{"compound": "cubic Bi₂Pd₃S₂", "space_group": "I2₁3, no. 199", "system": "neutral Pd self-interstitial (Pdᵢ), relative to the pure elements, supercell of 28 atoms", "method": "PET-MAD-S 1.6 (machine-learned potential)", "formation energy [eV]": 0.63}
{"compound": "monoclinic Br₄Cs₂F₂Ta", "space_group": "C2/m, no. 12", "system": "neutral Ta self-interstitial (Taᵢ), relative to the pure elements, supercell of 36 atoms", "method": "PET-MAD-S 1.6 (machine-learned potential)", "formation energy [eV]": 3.31}
{"compound": "orthorhombic BiCuPd₁₄", "space_group": "Amm2, no. 38", "system": "neutral Pd vacancy defect (Vac_Pd) (site 5 of 7), relative to the pure elements, supercell of 32 atoms", "method": "r2SCAN", "formation energy [eV]": 1.32}
{"compound": "monoclinic Cd₅Mg₂STe₆", "space_group": "Cm, no. 8", "system": "neutral Mg-on-Cd antisite (Mg_Cd) (site 1 of 5), relative to the pure elements, supercell of 28 atoms", "method": "PBEsol", "formation energy [eV]": -1.17}
{"compound": "trigonal CMoV", "space_group": "P3m1, no. 156", "system": "neutral vanadium vacancy defect (Va_V), relative to the pure elements, supercell of 27 atoms", "method": "HSE06", "remark": "doubtful: it includes the strain energy of another functional's geometry", "formation energy [eV]": 4.62}
{"compound": "tetragonal Ba₂GaPd₄Sb₃", "space_group": "P4̄m2, no. 115", "system": "neutral Sb vacancy defect (Vac_Sb) (4-fold site), relative to the pure elements, supercell of 30 atoms", "method": "PBEsol", "formation energy [eV]": 2.48}
{"compound": "Y5Bi4S", "space_group": "I4/m", "system": "neutral Bi vacancy, 30-atom cell, from the pure elements", "method": "HSE06", "remark": "doubtful: it includes the strain energy of another functional's geometry", "formation energy [eV]": 3.27}
{"compound": "tetragonal MgRu₂V", "space_group": "P4/mmm, no. 123", "system": "neutral vanadium vacancy defect (Va_V), relative to the pure elements, supercell of 32 atoms", "method": "HSE06", "remark": "doubtful: it includes the strain energy of another functional's geometry", "formation energy [eV]": 5.53}
{"compound": "rhombohedral Cd₂MgTe₇Zn₄", "space_group": "R3m, no. 160", "system": "neutral Mg-on-Zn antisite (Mg_Zn) (site 4 of 4), relative to the pure elements, supercell of 42 atoms", "method": "PBEsol", "formation energy [eV]": -0.86}
{"compound": "tetragonal MoNb₇", "space_group": "P4/mmm, no. 123", "system": "neutral Nb vacancy defect (Vac_Nb) (site 3 of 4), supercell of 32 atoms, under niobium-rich conditions", "method": "mBEEF", "remark": "doubtful: it includes the strain energy of another functional's geometry", "formation energy [eV]": 2.95}
{"compound": "tetragonal Ba₂Ga₄Ge₃Zn", "space_group": "P4̄m2, no. 115", "system": "neutral Zn-on-Ga antisite (Zn_Ga) (site 3 of 3), relative to the pure elements, supercell of 30 atoms", "method": "r2SCAN+SOC", "remark": "doubtful: it includes the strain energy of another functional's geometry", "formation energy [eV]": 0.14}
{"compound": "tetragonal CoFeSb₂Ti₂", "space_group": "I4̄2d, no. 122", "system": "neutral Fe-on-Co antisite (Fe_Co), relative to the pure elements, supercell of 24 atoms", "method": "rev-vdW-DF2", "remark": "doubtful: it includes the strain energy of another functional's geometry", "formation energy [eV]": 0.85}
{"compound": "MnFe4CoNi2", "space_group": "P2/m", "system": "neutral Fe vacancy (next to 2 Co, 4 Fe, 2 Mn and 4 Ni), 32-atom cell, from the pure elements", "method": "r2SCAN", "remark": "doubtful: it includes the strain energy of another functional's geometry", "formation energy [eV]": 1.31}
{"compound": "PtNi5Al6", "space_group": "Cmmm", "system": "neutral C interstitial, 36-atom cell, from the pure elements", "method": "MS-PBEl", "remark": "doubtful: it includes the strain energy of another functional's geometry", "formation energy [eV]": 3.03}
{"compound": "cubic AgInZn₄", "space_group": "F4̄3m, no. 216", "system": "neutral In-on-Zn antisite (In_Zn), relative to the pure elements, supercell of 24 atoms", "method": "PET-OMat-S (machine-learned potential)", "formation energy [eV]": 0.59}
{"compound": "rhombohedral IrNi₃Y₂", "space_group": "R3̄m, no. 166", "system": "neutral Ir vacancy defect (Vac_Ir), relative to the pure elements, supercell of 24 atoms", "method": "r2SCAN", "formation energy [eV]": 3.15}